Calculated properties

Calculations on a surface Ta atom (bonded to 5 N, and to I of the adsorbate; 0.5 Å below the adsorbate-free surface's top heavy atom; one of 4 alike) beside intact adsorbed HfI4 on TaN(100) (cubic, clean, distorted) (coverage 0.65 per nm²) with r2SCAN on r2SCAN+rVV10 geometries (remark: the thin slab distorts; the surface is metastable, as it has a lower form) yield a Bader effective charge of tantalum in the ground state of 1.69 e, a Bader charge of Ta with the core hole (hole charge included) of 1.19 e and a CLS_max − CLS_min for Ta 4f7/2 over like atoms (initial state) of 0.12 eV.